At the PBE0-D3(BJ) on r2SCAN+rVV10 geometries level, the reaction B-O + H2O → B-OH + H-O of one molecule with one B-O bond in borosilicate glass with an atomic ratio B:Si = 4:15 (modeled as Si30B8O72) (attack on B in one BO3 unit, breaking a representative 1.36 Å bond to the O that bridges 1 B and 1 Si at 125°) (remark: the same calculation in r2SCAN+rVV10 missed its lab check on reaction energies; the glass is a bond-switching model) shows an energy of reaction from the separated gas molecule and glass, negative when energetically favored of -0.08 eV.

According to r2SCAN-D4//PBE0-D3(BJ), the gas-phase reaction SiI3OC(CH3)(CHC(CH3)(O)) → CH3CCC(CH3)O + SiI3OH (remark: the same calculation in ωB97M-V missed its lab check on main-group barriers) has a ΔH‡(298 K), single step of 297.3 kJ/mol.